{"compound": "BaCu3Ga4", "space_group": "P4/mmm, tetragonal", "system": "+1% biaxial strain in the (001) plane", "method": "DFT (PBE)", "average DOS within approximately ±0.2 eV of the Fermi level [states/eV per atom]": 0.452, "total energy per atom referenced to zero strain [meV/atom]": 0.989, "average in-plane normal stress (+ tensile, − compressive) [GPa]": 0.855}
{"compound": "HfS2", "space_group": "Fm-3m", "method": "PET-OMat-S (machine-learned potential)", "V/N [Å3/atom]": 20.2}